Computed values

crystal  space group  system  method  remark  on-site force constant of Cu (softest direction) [eV/Å²]  on-site force constant of Cu (intermediate direction) [eV/Å²]  on-site force constant of Cu (stiffest direction) [eV/Å²]
BN  F-43m  interstitial Cu, charge -1  HSE  from a small supercell, whose images affect the defect strongly  21.9  24.3  44.3